HfZrRuCo (F-43m) was studied in GGA-PBEsol, where its lowest optical-branch frequency at the BZ center (negative for an imaginary mode) equals 162.3 cm^-1.

Within GGA-PBEsol, SrAuGe2 (Cmcm) (+2% biaxial strain in the (001) plane) is found to have a density of states N(E) averaged over approximately E<sub>F</sub> ± 0.2 eV of 0.360 states/eV per atom, an energy difference ΔE with respect to the unstrained lattice of 3.018 meV atom⁻¹ and an average of the two in-plane principal stresses (tension taken as positive) of 1.103 GPa.